hydroxylated α-cristobalite SiO<sub>2</sub>(101) (single silanols, 4.9 OH/nm²), C atom (in C12H14Hf; bonded to 3 H and C; one of 2 alike) of the adsorbed product of the step O-Hf(MeCp)2(OMe)* + H → O-Hf(MeCp)2* + MeOH (earlier: Hf(MeCp)2Me(OMe) binds at O-H and loses Me as CH4), surface concentration Γ = 0.61 nm⁻² / r2SCAN ΔSCF on r2SCAN+rVV10 geometries (remark: not checked against measurements; the product may have lower forms) / core-level C 1s binding-energy shift (relative to C bonded to 3 H and C in gaseous Hf(MeCp)2Me(OMe)): -0.25 eV / initial-state part of the C 1s shift (relative to C bonded to 3 H and C in gaseous Hf(MeCp)2Me(OMe)): 0.40 eV / final-state (screening) part of the C 1s shift (relative to C bonded to 3 H and C in gaseous Hf(MeCp)2Me(OMe)): -0.65 eV